Calculated properties

At the DFT (r2SCAN) level, the (010) surface of ZrTiS4 (P21/m) (7.3 Å film) shows a VBM depth below vacuum of 6.2 eV. At the DFT (LDA) level, the ordered Cd$_{0.5}$Hg$_{0.5}$S(11-20) surface (P3m1, trigonal) (8.4 Å film) shows a VBM depth below vacuum of 6.1 eV. According to r²SCAN+rVV10, the ordered In$_{0.5}$Ga$_{0.5}$Sb(11-20) surface (P3m1, trigonal) (6.7 Å film) has a VBM depth below vacuum of 5.1 eV. According to DFT (PBEsol), the GeSi$_2$N$_4$(010) surface (P2$_1$/m, monoclinic) (4.4 Å film) has a VBM depth below vacuum of 6.0 eV. According to vdW-DF-C09, a (100) slab of VSnO$_4$ (vanadium tin oxide) (Cmmm, orthorhombic) (6.5 Å film) has a VBM depth below vacuum of 6.5 eV. At the DFT (PBEsol) level, the ordered Cd$_{0.5}$Hg$_{0.5}$Te(11-20) surface (P3m1, trigonal) (9.2 Å film) shows a VBM depth below vacuum of 5.2 eV. At the RPBE level, the TiSiO$_4$(001) surface (P2$_1$, monoclinic) (4.8 Å film) shows a VBM depth below vacuum of 5.8 eV. According to PBE+D3, the (001) surface of GeSiO4 (P-421m) (16.7 Å film) has a VBM depth below vacuum of 6.2 eV. According to DFT (PBEsol), a (10-10) slab of Zr$_2$VN$_3$ (zirconium vanadium nitride) (P-3m1, trigonal) (5.4 Å film) (remark: doubtful) has a VBM depth below vacuum of 3.3 eV. At the DFT (PBEsol) level, the rock-salt BaS(110) surface (Fm-3m, cubic) (15.7 Å film) shows a VBM depth below vacuum of 3.8 eV. Experiment gives BaS (cubic, Fm-3m) an ionisation energy of 4.9 eV (298 K, photoelectric threshold). At the HSE06@PBE level, a sheet of Janus SnSSe (P3m1) (4 layers) (remark: doubtful) shows a VBM depth below vacuum of 5.9 eV. At the DFT (r2SCAN) level, a sheet of skippenite (Bi2Se2Te) (R-3m) (2 layers) shows a VBM depth below vacuum of 5.7 eV. At the DFT (LDA) level, a two-dimensional crystal of HfPtSe$_4$ (hafnium platinum selenide) shows a VBM depth below vacuum of 5.4 eV. According to rev-vdW-DF2, the gamma-TaNO(001) surface (6.4 Å film) has a VBM depth below vacuum of 6.2 eV. At the DFT (r2SCAN) level, the Pb$_5$SSe$_2$Te$_2$(11-20) surface (R3m, rhombohedral) (6.6 Å film) shows a VBM depth below vacuum of 4.8 eV. According to PBE+D3(BJ), a two-dimensional crystal of B$_4$N$_3$P (R-3m, rhombohedral) (2 layers) has a VBM depth below vacuum of 6.0 eV.